First-principles data

Within HSE06, wurtzite Al0.75Sc0.25N co-doped with Ca on 4.17% of cation sites and O on 4.17% of anion sites (stress-free, one quasi-random Al34Sc12Ca2N46O2 cell) is found to have a piezoelectrically stiffened longitudinal sound velocity along the c axis of 9.12 km s⁻¹.
wurtzite AlN with Sc on 16.7% of the cation sites ((0001) film at 0% biaxial strain, one quasi-random Al40Sc8N48 cell) was studied in LDA (remark: not checked against measurements), where its piezoelectrically stiffened longitudinal sound velocity along the c axis equals 9.63 km s⁻¹.
Yb-doped wurtzite AlN with Yb on 33.3% of cation sites (stress-free, one quasi-random Al32Yb16N48 cell) was studied in HSE06, where its piezoelectrically stiffened longitudinal sound velocity along the c axis equals 6.65 km s⁻¹.
wurtzite ZnO with Ge on 4.17% of the cation sites and compensating vacancies on 4.17% of the cation sites (stress-free, one quasi-random Zn44Ge2O48 cell) was studied in r2SCAN (remark: not checked against measurements), where its piezoelectrically stiffened longitudinal sound velocity along the c axis equals 6.13 km s⁻¹.
In-doped wurtzite Al0.75Sc0.25N with In on 4.17% of cation sites (stress-free, one quasi-random Al34Sc12In2N48 cell) was studied in HSE06, where its piezoelectrically stiffened longitudinal sound velocity along the c axis equals 9.09 km s⁻¹.
Within r2SCAN, wurtzite AlN with Be on 8.33% of the cation sites and Ti on 8.33% of the cation sites (stress-free, one quasi-random Al40Be4Ti4N48 cell) is found to have a piezoelectrically stiffened longitudinal sound velocity along the c axis of 10.41 km s⁻¹.
Within LDA, Er-doped wurtzite AlN with Er on 25% of cation sites (stress-free, one quasi-random Al36Er12N48 cell) is found to have a piezoelectrically stiffened longitudinal sound velocity along the c axis of 7.35 km s⁻¹.
Within LDA, Gd-doped wurtzite AlN with Gd on 33.3% of cation sites ((0001) film at -3% biaxial strain, one quasi-random Al32Gd16N48 cell) (remark: not checked against measurements) is found to have a piezoelectrically stiffened longitudinal sound velocity along the c axis of 7.14 km s⁻¹.
Within LDA, wz-Al0.67Sc0.33N containing substitutional C and O at anion-site fractions of 2.08% and 2.08%, respectively (stress-free, one quasi-random Al32Sc16CN46O cell) is found to have a piezoelectrically stiffened longitudinal sound velocity along the c axis of 8.53 km s⁻¹.
Within HSE06, wurtzite-type AlN with zinc substituted on 6.25% and tungsten on 2.08% of the cation sites (stress-free, one quasi-random Al44Zn3WN48 cell) is found to have a piezoelectrically stiffened longitudinal sound velocity along the c axis of 10.08 km s⁻¹.
Within HSE06, Si-doped wurtzite ZnO with Si on 4.17% of cation sites and charge-compensating vacancies on 4.17% of cation sites (stress-free, one quasi-random Zn44Si2O48 cell) (remark: not checked against measurements) is found to have a piezoelectrically stiffened longitudinal sound velocity along the c axis of 6.21 km s⁻¹.
Within r2SCAN, wurtzite-type AlN with beryllium substituted on 4.17% and tin on 4.17% of the cation sites (stress-free, one quasi-random Al44Be2Sn2N48 cell) is found to have a piezoelectrically stiffened longitudinal sound velocity along the c axis of 10.70 km s⁻¹.
wurtzite-type GaN with strontium substituted on 12.5% and tin on 12.5% of the cation sites (stress-free, one quasi-random Ga36Sr6Sn6N48 cell) was studied in r2SCAN (remark: not checked against measurements; the gap is narrow, which makes responses unsure), where its piezoelectrically stiffened longitudinal sound velocity along the c axis equals 6.84 km s⁻¹.
Within LDA, Lu-doped wurtzite GaN with Lu on 8.33% of cation sites ((0001) film at +1% biaxial strain, one quasi-random Ga44Lu4N48 cell) (remark: not checked against measurements) is found to have a piezoelectrically stiffened longitudinal sound velocity along the c axis of 7.16 km s⁻¹.
wurtzite ZnO doped with Li on 8.33% of cation sites and charge-compensated by vacancies on 4.17% of the O sites (stress-free, one quasi-random Zn44Li4O46 cell) was studied in HSE06 (remark: not checked against measurements), where its piezoelectrically stiffened longitudinal sound velocity along the c axis equals 6.24 km s⁻¹.
Within r2SCAN+rVV10, Si-doped wurtzite GaN with Si on 12.5% of cation sites and charge-compensating vacancies on 4.17% of cation sites (stress-free, one quasi-random Ga40Si6N48 cell) (remark: not checked against measurements) is found to have a piezoelectrically stiffened longitudinal sound velocity along the c axis of 8.27 km s⁻¹.